GaAs (space group F-43m), Sn on Ga's site at the Ga core of the Lomer edge dislocation, Burgers vector 1/2⟨110⟩, line along ⟨110⟩, glide plane (001), core structure: 5/7 ring, one defect per 16.0 Å of line by dielectric-dependent r2SCAN hybrid on r2SCAN geometries (remark: the same calculation in r2SCAN missed its lab check in Si; includes the potential of a charged line, which depends on the cell; the crystal between the cell's cores is strongly sheared) -> binding energy to the dislocation (positive if they attract, charge +1) 0.83 eV
InP (space group F-43m, #216), Bi_P at the In core of the 30° Shockley partial dislocation, Burgers vector 1/6⟨112⟩, line along ⟨110⟩, glide plane (111), core structure: glide set, with its core atoms paired along the line, one defect per 16.7 Å of line by dielectric-dependent r2SCAN hybrid on r2SCAN geometries (remark: the same calculation in r2SCAN missed its lab check in Si) -> binding energy to the dislocation (positive if they attract, charge 0) 0.43 eV
SiC (space group P6$_{3}$mc, #186), substitutional Ni on the Si site at the C core of the basal 90° Shockley partial dislocation, 4H polytype, Burgers vector 1/3⟨1-100⟩, line along ⟨11-20⟩, glide plane (0001), core structure: glide set, with the single-period reconstruction, one defect per 12.3 Å of line by dielectric-dependent r2SCAN hybrid on r2SCAN geometries (remark: the same calculation in r2SCAN missed its lab check in Si) -> binding energy to the dislocation (positive if they attract, Fermi level at mid-gap, charge 0 at the core and -1 in the bulk) 0.72 eV
Si (space group Fd-3m, #227), interstitial silver atom at a 90° Shockley partial dislocation, Burgers vector 1/6⟨112⟩, line along ⟨110⟩, glide plane (111), core structure: glide set, with the double-period reconstruction, one defect per 15.4 Å of line by DFT-r2SCAN (remark: this method missed its lab check) -> binding energy to the dislocation (positive if they attract, charge +1) 1.01 eV
GaN (space group P6$_{3}$mc, #186), Ga-site Y at an a-type TED, Burgers vector 1/3⟨11-20⟩, line along [0001], glide plane (1-100), core structure: 5/7 ring, one defect per 10.4 Å of line by DFT-r2SCAN (remark: this method missed its lab check in Si) -> binding energy to the dislocation (positive if they attract, charge 0) 1.83 eV
W (space group Im-3m, #229), V substituting for W at a ⟨100⟩ edge dislocation, ⟨100⟩(011) slip system, dislocation line along ⟨011⟩, one defect every 8.9 Å along the dislocation by r2SCAN on PBEsol geometries (remark: this method missed its lab check) -> binding energy to the dislocation (positive if they attract) 0.62 eV
Ir (space group Fm-3m, #225), substitutional In on the Ir site at the 1/2⟨110⟩ edge dislocation, 1/2⟨110⟩(111) slip system, dislocation line along ⟨112⟩, one defect every 9.4 Å along the dislocation by RPBE on PBEsol geometries (remark: the same calculation in r2SCAN missed its lab check in other metals) -> binding energy to the dislocation (positive if they attract) 1.23 eV
GaP (space group F-43m, #216), Ga vacancy at the Ga-core Lomer dislocation, Burgers vector 1/2⟨110⟩, line along ⟨110⟩, glide plane (001), core structure: 5/7 ring, one defect per 15.4 Å of line by HSE06 on r2SCAN geometries (remark: the same calculation in r2SCAN missed its lab check in Si; may be much too strong, as the cell's other dislocations add to the shear; includes the potential of a charged line, which depends on the cell; the crystal between the cell's cores is strongly sheared; a neighbour fills the vacancy at the core or in the bulk) -> binding energy to the dislocation (positive if they attract, Fermi level at mid-gap, charge +1 at the core and -2 in the bulk) 2.81 eV, binding energy to the dislocation (positive if they attract, charge +1) 3.13 eV, binding energy to the dislocation (positive if they attract, charge -3) 0.46 eV